{"formula": "SiMe3Cl adsorbed on bare rutile GeO2(110)", "case": "molecular adsorption, coverage 0.93 nm⁻²", "xc": "r²SCAN+rVV10", "remark": "at best metastable, as a reacted form is lower in r2SCAN+rVV10", "length of the shortest adsorbate-to-surface Cl-Ge bond [angstrom]": 2.65, "largest Δr(Si–Cl) upon adsorption [angstrom]": 0.061, "largest Δr(Si–C) upon adsorption [angstrom]": -0.013}